At the r²SCAN level, HfSb2 (space group Pnnm) shows a mean imaginary part of the interband dielectric function from 800 to 2500 nm of 36. According to r²SCAN, RhPS (space group P213) has a n(Rh 4d) per atom summed over filled states of 8.1, a centroid of the occupied Rh 4d PDOS (E_VBM = 0) of -2.66 eV, a n(P 3p) per atom summed over filled states of 3.3, a centroid of the occupied P 3p PDOS (E_VBM = 0) of -3.68 eV, a n(S 3p) per atom summed over filled states of 4.4 and a centroid of the occupied S 3p PDOS (E_VBM = 0) of -4.18 eV. According to r2SCAN+U+rVV10, CsScCrCl6 (space group C2) has a spontaneous magnetization of 0.17 T. According to r²SCAN, Li3Y2TiS6 (space group C2/m) has a n(Y 4d) per atom summed over filled states of 1.8, a n(Ti 3d) per atom summed over filled states of 2.6, a centroid of the occupied Ti 3d PDOS (E_VBM = 0) of -2.53 eV, a n(S 3p) per atom summed over filled states of 4.9 and a centroid of the occupied S 3p PDOS (E_VBM = 0) of -3.28 eV. At the r2SCAN+U level, KCaCeBr6 (space group P-31c) shows a magnetic moment of 0.11 μB per atom. At the r²SCAN level, Ca2Pd3 (space group Immm) shows an unscreened Drude ħω_p of 3.78 eV, a minimum unscreened ħω_p over polarizations of 3.11 eV, a lowest plasmon excitation energy of 8.49 eV, an α_s (opaque sample) of 47 %, a luminous transmittance of a 10 nm thick film of 31 % and a spectral width of the hyperbolic regime of 0.00 eV. At the r2SCAN+rVV10 level, UTi3S8 (space group C2/m) shows a cell volume per atom of 21.6 Å^3/atom. At the r2SCAN+rVV10 level, tantalum diselenide (space group Pm) shows a calculated E_g of 0.19 eV. As measured, TaSe2 (phase not stated) has a band gap of 0 eV (a metal, no gap). At the r²SCAN level, TaCo2Pd (space group P4/mmm) shows an ε′(633 nm) of 20 and an imaginary part of the dielectric constant at a wavelength of 633 nm of 55. According to r2SCAN+rVV10, C16H12N2O (space group P21) has a calculated minimum direct energy gap of 1.87 eV. At the r²SCAN level, MgCu2-type YFe2 shows a Fermi-level density of states of 1.14 per eV per atom. At the r²SCAN level, Ti(PO4)F (space group C2/c) shows a F-site V_zz of 9.64 ×10²¹ V/m² and a η_Q(F) of 0.27. At the r²SCAN level, NbVNi (space group Amm2) shows a cell volume per atom of 13.8 Å^3/atom. At the r²SCAN level, CaRh4P2 (space group P42/mnm) shows a cell volume per atom of 15.0 Å^3/atom. At the r²SCAN level, Sr2Ir4Ge3Sb (space group P-4m2) shows a ρ × λ (worst axis) of 53.1 ×10⁻¹⁶ Ω m². At the r2SCAN shifted to the HSE06 gap level, CaY2IrO6 (space group P21/c) shows a n(0) of 2.19, an ε_∞ of 4.81, a RI at 589 nm of 2.06, a Δn(λ → ∞) of 0.214, a birefringence at 589 nm of 0.248 and a lowest photon energy with direct absorption coefficient α_dir ≥ 1 μm⁻¹ of 1.69 eV. At the r2SCAN+rVV10 level, La5P4F (space group I4) (remark: metallic, and in good metals electrons carry most of the heat) shows a K/μ of 1.59, a longitudinal elastic wave velocity (v_l) of 4.73 km s⁻¹, a shear sound velocity of 2.77 km s⁻¹, an average elastic wave velocity v_m of 3.07 km s⁻¹, a θ_D of 308 K and a lower limit of lattice thermal conductivity of 0.65 W m-1 K-1. According to r2SCAN shifted to the HSE06 gap, AcP5 (space group P21/m) has a RI at 589 nm (almost normal to the bc plane) of 3.45, a refractive index at 589 nm at 4° to the c axis of 3.68 and a refractive index along the b axis at 589 nm of 3.64. At the r2SCAN+rVV10 shifted to the HSE06 gap level, C16H22CdN4O8 (space group P-1) shows a n(0) of 1.77, an ε_∞ of 3.13, a RI at 589 nm of 1.84, a Δn(λ → ∞) of 0.421, a birefringence at 589 nm of 0.556 and a lowest photon energy with direct absorption coefficient α_dir ≥ 1 μm⁻¹ of 3.33 eV. At the r²SCAN level, Ta6Al7 (space group R-3m) shows a mean Bader charge on tantalum atoms of 0.15 e and a mean Bader charge on aluminum atoms of -0.13 e. According to r2SCAN+rVV10, Y3AsTe2 (space group C2/m) has a lightness in the CIE L*a*b* color space of 52, an a* value of -4, a colour coordinate b* of -6 and a CIELAB chroma of 7. According to r2SCAN+U, TiVMoO6 (space group P42nm) has a mean Bader basin volume V_Bader of Ti of 6.9 Å³, a mean Bader basin volume V_Bader of V of 7.7 Å³, a mean Bader basin volume V_Bader of Mo of 9.4 Å³ and a mean Bader basin volume V_Bader of O of 12.0 Å³. At the r2SCAN+rVV10 level, BaPb5S6 (space group C2/m) shows a formation energy from the elements of -0.96 eV atom⁻¹. According to r²SCAN, EuPtH6 (space group R-3m) has a magnetic moment of 0.88 μB per atom. At the r²SCAN level, RbLuP2O7 (space group P21/c) shows an energy above hull (E_hull) of 0.0 meV/atom, a cohesive energy of 5.79 eV atom⁻¹ and a calculated density of 4.17 g/cc. At the r²SCAN level, SrAu9Zn2 (space group I41/amd) shows a ρ × λ (worst axis) of 19.2 ×10⁻¹⁶ Ω m². According to r²SCAN, Y8P3OSe4 (space group R-3m) has an interband imaginary permittivity ε″ at 3 eV of 4.3 and an interband imaginary permittivity ε″ at 5 eV of 6.8. According to r²SCAN, La2PuN4 (space group Pbam) has a magnetic moment of 0.00 μB per atom. At the r²SCAN level, Cu3SbF12 (space group Im-3m) shows a bulk modulus of 92 GPa. According to r²SCAN, PtInSi (space group P4/nmm) has an electronic density of states N(E_F) with SO coupling of 0.30 per eV per atom. At the r²SCAN level, PtVO4 (space group I41md) shows a V-site V_zz of 7.42 ×10²¹ V/m², a η_Q(V) of 0.62, an absolute value of eQV_zz/h at the vanadium nucleus of 9.33 MHz and a maximum vanadium nuclear quadrupole resonance (NQR) frequency of 1.92 MHz. At the r²SCAN level, Zr (space group Ibam) shows a 4d-projected local density of states at the Fermi level per eV per zirconium atom of 0.92.